r²SCAN gives orthorhombic MnCoSi (Pnma, No. 62) an E_form of -0.46 eV/atom.

r2SCAN+rVV10 gives HgTa2Se4 (Imm2, No. 44) an E_form of -0.74 eV/atom.

r²SCAN predicts that TlBiF6 (Amm2, No. 38) has an average volume per atom of 12.7 Å³/atom.

r2SCAN+U gives Mn3O7 (P-1) a calculated smallest direct gap of 0.88 eV.

r²SCAN gives Rb2AgNiF6 (Fm-3m, No. 225) a magnetic moment per atom of 0.10 μB per atom.

r²SCAN gives Pb2AlTaO6 (Fm-3m) an average volume per atom of 12.1 Å³/atom.

HSE06 predicts that Li2AuCl3 (R-3m) has a calculated smallest direct gap of 4.65 eV.

PBE gives lutetium sulfide (Lu2S3) (Fddd, No. 70) an E_form of -2.03 eV/atom.

r2SCAN+rVV10 predicts that LiBa2AuP2 (P-6m2, No. 187) has an average volume per atom of 25.2 Å³/atom.

r2SCAN+D3 gives copper iodide-V an E_form of -0.14 eV/atom. Experiment gives CuI (marshite, F-43m) a formation enthalpy of -67.8 kJ/mol, or -0.351 eV/atom (298 K).

r²SCAN gives CuFeSeS (C222, No. 21) a magnetic moment per atom of 0.00 μB per atom.

r2SCANh gives lithium potassium molybdate (KLiMoO4) (P63, No. 173) an average volume per atom of 17.1 Å³/atom.

r2SCAN+U predicts that potassium hexachloromanganate(IV) (K2MnCl6) (Fm-3m, No. 225) has a maximum magnetic moment on an individual atom of 3.17 Bohr magnetons, a μ_0M of 0.00 T and an energy advantage of parallel spin alignment over the best alternative arrangement of -3.7 meV per magnetic atom.

r2SCAN+rVV10 gives LiAsSe2 (P21/c, No. 14) an E_form of -0.61 eV/atom.

r²SCAN gives Na2TiO2 (P-3m1, No. 164) (remark: the magnetic order is undecided) a magnetic moment per atom of 0.21 μB per atom.

HSE06 predicts that beta-lithium beryllium silicate has a calculated bandgap of 8.04 eV.